Relaxed structures from a DFT study of a vacancy of Cd next to a vacancy of Cd in CdTe (F-43m)

They can include metastable forms, forms that only their symmetry keeps from distorting, and reference structures, such as a clean host or a free molecule. Many lattices were held, and may come from another functional. Learned potentials proposed many of the starting structures, and made any amorphous part.

A supercell with the defect (106 Cd and 108 Te atoms, charge -2), relaxed in r2SCAN:
214
Lattice="0 0 19.6721 0 19.6724 0 -19.6724 0 0" pbc="T T T"
Cd -3.299 3.127 0.002
Cd -9.814 3.246 0.01
Cd -6.56 6.523 0
Cd -0.035 6.507 0.034
Cd -13.102 6.559 0.013
Cd -16.391 9.799 0.012
Cd -3.3 9.797 0.006
Cd -9.824 9.876 0.007
Cd -0.011 13.015 0.01
Cd -13.153 13.16 0.003
Cd -6.492 13.19 0.027
Cd -9.801 16.412 0.033
Cd -13.132 19.617 0.032
Cd -6.437 0.091 0.093
Cd -16.564 16.35 0.113
Cd -16.537 3.282 0.165
Te -0.974 18.027 0.971
Te -18.184 1.54 1.523
Te -11.486 1.62 1.642
Te -14.742 4.932 1.65
Te -1.641 4.857 1.642
Te -18.036 8.176 1.646
Te -11.434 8.191 1.64
Te -14.715 11.43 1.634
Te -8.165 11.515 1.633
Te -11.484 14.769 1.638
Te -4.849 14.861 1.626
Te -14.83 18.029 1.649
Te -8.157 18.042 1.636
Te -8.173 4.875 1.653
Te -4.928 8.165 1.654
Te -1.667 11.424 1.667
Te -17.999 14.532 1.71
Te -4.72 1.477 1.768
Cd -19.603 16.4 3.114
Cd -16.493 0.136 3.215
Cd -6.43 3.161 3.162
Cd -9.793 0 3.276
Cd 0.002 3.134 3.302
Cd -13.117 3.274 3.287
Cd -16.398 6.542 3.305
Cd -9.796 6.53 3.275
Cd -3.266 6.481 3.266
Cd -13.075 9.81 3.289
Cd -6.539 9.847 3.272
Cd -0.007 9.797 3.298
Cd -9.822 13.139 3.275
Cd -3.261 13.17 3.259
Cd -13.146 16.419 3.26
Cd -16.316 12.996 3.366
Cd -6.466 16.507 3.374
Te -1.763 1.481 4.719
Te -4.735 18.2 4.731
Te -1.628 14.861 4.848
Te -14.759 1.641 4.921
Te -8.153 1.634 4.904
Te -18.05 4.904 4.908
Te -11.458 4.913 4.921
Te -4.912 4.865 4.913
Te -14.744 8.2 4.932
Te -8.177 8.198 4.916
Te -1.654 8.166 4.928
Te -11.459 11.485 4.921
Te -4.903 11.507 4.903
Te -14.746 14.756 4.933
Te -8.174 14.778 4.896
Te -11.475 18.032 4.903
Te -18.056 18.055 4.865
Te -18.05 11.436 4.962
Cd -0.092 0.093 6.438
Cd -3.161 3.161 6.429
Cd -6.447 19.584 6.446
Cd -13.114 0.001 6.54
Cd -9.797 3.249 6.53
Cd -16.411 3.288 6.548
Cd -6.523 6.521 6.523
Cd -3.273 9.847 6.538
Cd -6.549 13.142 6.548
Cd -0.03 13.19 6.49
Cd -16.442 16.433 6.506
Cd -9.818 16.405 6.543
Cd -3.377 16.508 6.464
Cd -13.102 6.545 6.557
Cd 0 6.526 6.561
Cd -16.392 9.817 6.591
Cd -9.82 9.833 6.551
Cd -13.102 13.124 6.565
Te -18.047 1.621 8.166
Te -11.469 1.637 8.19
Te -4.904 1.634 8.151
Te -14.75 4.916 8.202
Te -8.188 4.914 8.189
Te -1.652 4.876 8.173
Te -18.047 8.192 8.218
Te -11.47 8.201 8.2
Te -4.916 8.198 8.179
Te -14.751 11.486 8.21
Te -8.19 11.487 8.19
Te -1.633 11.515 8.165
Te -18.039 14.77 8.18
Te -11.47 14.77 8.202
Te -4.897 14.778 8.173
Te -14.765 18.03 8.179
Te -8.166 18.047 8.166
Te -1.638 18.043 8.155
Cd -16.405 0.011 9.807
Cd -3.277 0.001 9.793
Cd -6.529 3.249 9.796
Cd -0.011 3.247 9.814
Cd -13.111 3.268 9.833
Cd -9.825 6.545 9.825
Cd -3.275 6.53 9.796
Cd -16.39 6.558 9.837
Cd -13.112 9.838 9.84
Cd -6.552 9.833 9.82
Cd -0.008 9.877 9.825
Cd -16.41 13.138 9.828
Cd -9.832 13.123 9.83
Cd -3.277 13.139 9.821
Cd -13.135 16.403 9.829
Cd -6.545 16.405 9.817
Cd -0.035 16.413 9.798
Cd -9.809 19.669 9.809
Te -1.639 8.19 11.435
Te -14.765 1.633 11.482
Te -8.189 1.637 11.469
Te -1.643 1.62 11.486
Te -18.05 4.918 11.453
Te -11.476 4.916 11.477
Te -4.92 4.912 11.459
Te -14.755 8.203 11.485
Te -8.199 8.2 11.47
Te -18.043 11.51 11.493
Te -11.48 11.491 11.481
Te -4.92 11.484 11.46
Te -14.775 14.774 11.495
Te -8.202 14.77 11.469
Te -1.639 14.769 11.482
Te -18.046 18.038 11.457
Te -11.465 18.03 11.465
Te -4.904 18.032 11.474
Cd -6.541 0.001 13.114
Cd -16.426 3.292 13.098
Cd -9.833 3.267 13.111
Cd -3.288 3.273 13.117
Cd -13.122 6.548 13.121
Cd -6.557 6.544 13.103
Cd -0.014 6.558 13.103
Cd -9.842 9.837 13.111
Cd -3.29 9.808 13.075
Cd -16.404 9.852 13.115
Cd -13.124 13.129 13.122
Cd -6.567 13.123 13.101
Cd -16.461 16.396 13.116
Cd -9.831 16.402 13.133
Cd -3.262 16.419 13.143
Cd -0.034 19.617 13.13
Cd -13.098 19.667 13.098
Cd -0.005 13.161 13.151
Te -18.134 1.708 14.749
Te -1.649 4.929 14.745
Te -18.026 8.185 14.74
Te -4.931 8.198 14.745
Te -1.634 11.43 14.714
Te -4.934 14.755 14.745
Te -11.481 1.633 14.766
Te -4.92 1.639 14.76
Te -14.758 4.898 14.758
Te -8.201 4.914 14.752
Te -11.484 8.203 14.756
Te -14.765 11.494 14.765
Te -8.21 11.485 14.751
Te -18.074 14.818 14.839
Te -11.495 14.773 14.774
Te -14.765 18.019 14.765
Te -8.18 18.029 14.764
Te -1.649 18.028 14.828
Cd -16.085 0.426 16.083
Cd -3.368 12.995 16.315
Cd -9.808 0.011 16.405
Cd -13.099 3.291 16.425
Cd -6.547 3.287 16.411
Cd -16.407 6.539 16.405
Cd -3.306 6.54 16.399
Cd -9.837 6.556 16.39
Cd -6.593 9.815 16.392
Cd -0.014 9.799 16.39
Cd -13.116 9.852 16.403
Cd -16.412 13.13 16.41
Cd -9.829 13.137 16.407
Cd -6.507 16.432 16.439
Cd -3.214 0.134 16.493
Cd -0.166 3.278 16.539
Cd -13.117 16.396 16.458
Cd -0.116 16.349 16.562
Te -8.166 1.619 18.047
Te -18.037 4.921 18.037
Te -11.454 4.917 18.05
Te -14.74 8.184 18.026
Te -8.216 8.189 18.047
Te -1.647 8.176 18.036
Te -18.018 11.426 18.017
Te -4.963 11.435 18.05
Te -11.492 11.509 18.043
Te -1.711 14.531 17.998
Te -8.18 14.769 18.037
Te -11.458 18.038 18.045
Te -14.75 1.707 18.132
Te -4.904 4.899 18.053
Te -14.839 14.818 18.073
Te -4.867 18.054 18.054
Te -1.52 1.533 18.187
Te -18.663 17.96 18.659
Cd -3.117 16.4 19.601
